First-principles data

rev-vdW-DF2 on r²SCAN+rVV10 geometries gives the reaction Al-O + NH3 → Al-NH2 + H-O of one molecule with one Al-O bond in amorphous LaAlO3 (at the bond with the lowest transition state found) (remark: barely checked against measurements; a learned potential made the glass; probably about 0.2 eV too low, to judge by coupled cluster on molecules; the search is unsure in glasses with a metal) a reaction barrier measured from the molecule's most stable state beside the bond of 0.92 eV.
RPBE on r²SCAN geometries predicts that titanium diffusing interstitially in VN in #187 (remark: not checked against measurements; a lower path may be missing) has a migration barrier within the (001) plane of 1.19 eV, a formation energy of the highest transition state for Ti migration, referenced to bulk Ti of 9.60 eV and an activation energy for migration as a true interstitial, with no stop on a host atom's site of 1.17 eV.
DFT (r2SCAN) gives Pd2Si in #189 (Fe2P-type structure) a net Bader charge of Pd on the site with 4 Si and 6 Pd nearest neighbors of -0.56 e, a Bader charge of Si (on the site beside 9 Pd, the lower of its 2 distinct values) of 0.79 e, a Bader charge of Si (on the site beside 9 Pd, the higher of its 2 distinct values) of 0.90 e and a net Bader charge of Pd on the site with 5 Si and 6 Pd nearest neighbors of -0.26 e.
DFT (PBEsol) predicts that the band of the torsion of SiH bonded to Si (mixed with the bend of H bonded to two Si; one mode per cell) at the reacting site after the step SiH2Cl* → SiH* + HCl(g) (at two bonded surface atoms (Si-SiH2Cl and Si-H)) on otherwise H-covered Si(110) (1.3 nm² cell) (remark: not checked against measurements; the product may have lower forms) has an I_IR per cell (E ⊥ surface) of 0.7 km/mol.
HSE06 ΔSCF on r²SCAN+rVV10 geometries gives a Cl atom (bonded to Si of the surface) of reacted ClF3 (split into Cl (on Si) and 3 × F (on Si)) on Si0.5Ge0.5(100)(2×1) surface with one chlorine atom bonded to each end of every dimer (coverage 0.82 per nm²) (remark: not checked against measurements; one random arrangement of the alloy; other products may be lower) a Cl 2p3/2 XPS peak shift in binding energy, referenced to Cl with 3 bonded F neighbours in ClF3 vapour of -7.73 eV.
HSE06 on r²SCAN geometries predicts that an O atom (bonded to 1 Ga and 2 Zn; 3.81 Å from the defect) at an O vacancy holding one H (charge +1; as H on metal; the missing O was bonded to 2 Ga and 2 Zn; nearest metals Zn at 1.8 Å, Ga at 1.9 Å, Ga at 2.4 Å, Zn at 2.4 Å and Ga at 3.5 Å) in non-crystalline In–Ga–Zn oxide with [In]:[Ga]:[Zn] = 1:3:6 (remark: such values missed their lab check; a learned potential made the glass) has a ¹⁷O quadrupole coupling constant (C_Q) of 4.70 MHz.
RPBE on rescaled PBEsol geometries gives the step running along [0-11] that results from misorientation towards (100) on the (211) surface of W in #229 (unreconstructed, one layer high, from the vicinal (12 5 5) surface with terraces 15.5 Å wide) (remark: such dipoles came out smaller than the few measured ones) a dipole moment per step-edge period μ_step (positive for a work function decrease) of 0.229 D.
binary-encounter-Bethe (BEB) theory on G0W0 levels//ωB97X-D3(BJ) gives gaseous Mo(CO)4(NMe3) (name: tetracarbonyl(trimethylamine)molybdenum) (remark: not checked against measurements) an ionization rate constant K_iz for Maxwellian electrons at T_e = 2 eV of 1.7e-15 m³/s, an ionization rate constant K_iz for Maxwellian electrons at T_e = 3 eV of 9.1e-15 m³/s, an ionization rate constant K_iz for Maxwellian electrons at T_e = 5 eV of 4.5e-14 m³/s and an ionization rate constant K_iz for Maxwellian electrons at T_e = 10 eV of 2.1e-13 m³/s.
r²SCAN+rVV10//rev-vdW-DF2 predicts that CH3CH(CH3)OH* → CH3CH(CH2)OH* + H* on Mo(110) precovered with 1.7 C6H6/nm² (1.75 nm² cell) (remark: the same calculation in rev-vdW-DF2 missed its lab check on clean surfaces' barriers) has an energy barrier for the surface reaction from the adsorbed initial state of 1.01 eV.
RPBE//rev-vdW-DF2 gives the reaction Cu(CF2C(O)CHC(CF3)O)(cod)* → Cu(CF2C(O)CHC(CF3)O)* + cod* on Al/Cu-terminated η2-CuAl(001) (axes b < c < a) (cod: 1,5-cyclooctadiene) (remark: this method puts whole depositions too far uphill) a reaction energy E_rxn, non-interacting separate adsorbates of -0.64 eV.
DFT (r2SCAN) gives diffusion of the interstitial H along the coincidence interface of Si-terminated CoSi2(111) with Si-terminated 3C-SiC(111) (matched at 9:13 surface cells, rotated by 13.9°, SiC strained by 1.5% and 1.5%) (remark: this method missed its lab check; an idealized interface) a defect segregation energy with respect to bulk CoSi2 (negative = bound) of -1.14 eV.
rev-vdW-DF2 predicts that penetration of atomic boron into the silicon-terminated (10-12) surface of NbSi2 (1.0 B atoms/nm², from its most stable site up to 2.15 Å deep to that 2.15 to 4.3 Å deep) (remark: not checked against measurements; a lower minimum on the outer side makes the barrier from there higher; the saddle leads to a state with a displaced host atom; not the effective barrier, as the route passes a lower minimum that would trap the atom) has an E_TS − E_IS without zero-point energy of 1.60 eV.
r²SCAN+rVV10 gives a Si atom (bonded to 3 H and Si; 2.1 Å above the adsorbate-free surface's top heavy atom) of intact adsorbed Si2H6 on fluorinated monoclinic HfO2(001) surface with 7.6 bridging F atoms per nm² (coverage 0.95 per nm²) (remark: one of several forms of this termination; the surface is metastable, as it has a lower form) a distance from Si to its nearest bonded H neighbour of 1.48 Å, a longest Si–H bond of 1.51 Å and an interatomic distance between bonded Si atoms of 2.34 Å.
DFT (r2SCAN) gives v_O–v_O in zircon (ZrSiO4) (charge -2, atom: Si with 3 O at 1.70 to 1.71 Å, 1.3 Å from the defect) (remark: the vacancy's electrons may be shared out unevenly) a ground-state Bader charge of Si of 1.73 e and a shift in the QTAIM atomic charge of Si from its value in the defect-free crystal of -1.46 e.
LC-ωPBE-D3(BJ)/SMD//B3LYP-D4 predicts that Si-Br cleavage in Si(SiH3)3-Br by F⁻ (halogen-etched Si cluster model, aqueous) (2 further explicit waters, etchant at 1 mol/L, associative path) (remark: this method missed its lab check) has a reactant-complex free energy at 25 °C, referenced to the free reactants of 32.0 kJ/mol, a ΔG of the adduct intermediate with respect to the separate reactants at 25 °C of -37.5 kJ/mol and a relative Gibbs energy of the post-reaction complex (25 °C, separated reactants as zero) of -46.8 kJ/mol.
hybrid DFT (HSE06) predicts that v_C–Al_C in diamond (C) (charge 0, spin 1/2, about Cs symmetry, nucleus: Al with 6 C at 1.98 to 2.06 Å, part of the defect, 2.06 Å from the atom with the most spin) (remark: the isotropic part lacks core polarization) has an a_iso(²⁷Al) of -82.3 MHz and a ²⁷Al anisotropic hyperfine constant b (A∥ = a + 2b) of 1.94 MHz.
hybrid DFT (HSE06) gives Se on N's site in β-Si3N4 in P63/m (charge -2, spin 1/2, on the N site with 3 Si at a mean 1.74 Å, about C1 symmetry, nucleus: Si with 4 N at 1.69 to 1.75 Å, 5.53 Å from the atom with the most spin) (remark: this charge is never the stable one) an atomic spin population (Voronoi partitioning) of 0.005 electrons, a s-projected spin magnetization within the atom's PAW sphere of 0.002 electrons and a p contribution to the site's PAW-sphere spin magnetisation of 0.002 electrons.
all-electron r²SCAN ΔSCF on r²SCAN+rVV10 geometries predicts that an O atom (bonded to H and C) of gaseous isopropanol (iPrOH) (isolated molecule) has an O 1s XPS peak shift in binding energy, referenced to O with 2 bonded H neighbours in H2O vapour of -1.38 eV.
rev-vdW-DF2 predicts that an ordered monolayer of the thiol C12H26S (R-SH → RS* + H*, R = dodecyl, H* on a surface anion) on bare tetragonal SrTiO3(001), SrO-ended (4.95 molecules per nm², 3 per cell) (remark: this kind of calculation missed its lab check; protons moved, so the layer isn't quite the equation's product) has an adlayer thickness from the outermost atom of the uncoated surface to that of the adsorbates, disregarding hydrogen of 15.8 Å.
r²SCAN+rVV10 predicts that the ligand transfer F* + HI → I* + HF, which hands I to a top Li atom (originally bonded to 5 F) on (100) facet of LiF (1.18 nm² cell) (remark: this method missed its lab check on barriers; a higher saddle may lie on the way; no saddle was found; the ligand ends on another atom) has an overall energy barrier, desorption included (largest energy rise from any state to any later state) of 0.74 eV.
DFT (r2SCAN) predicts that an In atom (neighbours O at 2.07, 2.20, 2.25 and 2.36 Å; H at 1.76 Å; nearest metal In at 3.29 Å; 1.76 Å from the defect) at an O vacancy holding two H (charge 0; as two H on metals; the missing O was bonded to 3 In and 1 Zn; nearest metals In at 2.0 Å, Zn at 2.3 Å, In at 2.5 Å, In at 2.5 Å and Zn at 2.6 Å) in non-crystalline In–Ga–Zn oxide with [In]:[Ga]:[Zn] = 2:1:3 (remark: such values missed their lab check, which had only other elements; a learned potential made the glass) has a ¹¹⁵In NMR quadrupolar coupling parameter C_Q of -459 MHz and a quadrupolar asymmetry of 0.07.
HISS + one-dimensional multiphonon theory with HSE06 coupling predicts that Fe_i in wurtzite GaN in #186 (net spin 5 μB at charge +3 and 4 μB at charge +2) (remark: other routes probably dominate; the repulsion is overstated; depends on where the coupling is taken; such values missed their lab check badly, and real capture can be far faster) has a hole trapping cross-section at 300 K, direct multiphonon mechanism, trap charge +2 before capture of 4.2e-23 cm².
DFT (LDA) predicts that polar Pca2₁ ZrO2 with cation-site Y and anion-site H fractions of 3.12% and 1.56% respectively (stress-free, one quasi-random Zr31YO63H cell, single domain, axis 1 the long one and 3 along the polarization as counted from fluorite) (remark: not checked against measurements) has a C44 of 85 GPa, a C55 of 90 GPa and a C66 of 126 GPa.
r²SCAN with HSE06 band edges gives Nb on Zn's site in MgZnO2 in Pmc21 (an ordered alloy) (remark: an unsure finite-size correction) a ZPL energy for hole capture by the +2 charge state of 2.28 eV, a lattice reorganization energy λ (h⁺ capture, initial q = +2) of 1.15 eV, an average phonon energy for hole capture in charge state +2 of 72 meV, a S (Huang–Rhys, lower bound) for h⁺ capture at q = +2 of 15.9, a classical barrier for nonradiative hole capture in charge state +2 of 0.28 eV and a luminescence band width at 300 K for capture of a hole by the defect with charge +2 of 0.72 eV.